DFT results

[ωB97X-D3(BJ)] activated complex in the gas-phase protolytic reaction between Hf(CH₃O)₂Cl₂ and CH₃OH that yields Hf(CH₃O)₃Cl and HCl, S = 0 pathway: bond-forming H···Cl distance = 1.34 angstrom, Mayer bond order between the bond-forming H and Cl atoms = 0.82
[ωB97X-D3(BJ)] activated complex in the gas-phase protolytic reaction between BCl₃ and CH₃C(O)OH that yields BCl₂OC(CH₃)(O) and HCl, S = 0 pathway: bond-forming H···Cl distance = 1.40 angstrom, Mayer bond order between the bond-forming H and Cl atoms = 0.72
[ωB97X-D3(BJ)] entrance-channel complex of the gas-phase W(NH₂)₃Cl₃ + NH₃ → W(NH₂)₄Cl₂ + HCl protolysis, calculated as a singlet: H-Cl bond distance (bond that forms during the reaction) = 2.39 angstrom, H-Cl MBO (bond formed on reaction) = 0.03
[ωB97X-D3(BJ)] entrance-channel complex of the gas-phase MoCl₅ + CH₃CH₂OH → Mo(CH₃CH₂O)Cl₄ + HCl protolysis, multiplicity: doublet: H-Cl bond distance (bond that forms during the reaction) = 2.51 angstrom, H-Cl MBO (bond formed on reaction) = 0.02
[ωB97X-D3(BJ)] reactant complex of the gas-phase protolysis Ti(N(CH3)2)2Cl2 + HCOOH → Ti(N(CH3)2)2(HCOO)Cl + HCl, calculated as a singlet: H-Cl bond distance (bond that forms during the reaction) = 2.10 angstrom, H-Cl MBO (bond formed on reaction) = 0.15
[ωB97X-D3(BJ)] the reactant complex of the gas-phase protolysis SiHCl(OH)2 + H2O → SiH(OH)3 + HCl, singlet: H-Cl bond distance (bond that forms during the reaction) = 4.18 angstrom, H-Cl MBO (bond formed on reaction) = 0.00
[ωB97X-D3(BJ)] the transition state of the gas-phase protolysis ZrClI3 + HI → ZrI4 + HCl, singlet path: bond-forming H···Cl distance = 1.61 angstrom, Mayer bond order between the bond-forming H and Cl atoms = 0.38
[ωB97X-D3(BJ)] entrance-channel complex of the gas-phase Ti(CH₃)Cl₃ + H₂O₂ → Ti(CH₃)(OOH)Cl₂ + HCl protolysis, calculated as a singlet: H-Cl bond distance (bond that forms during the reaction) = 2.26 angstrom, H-Cl MBO (bond formed on reaction) = 0.09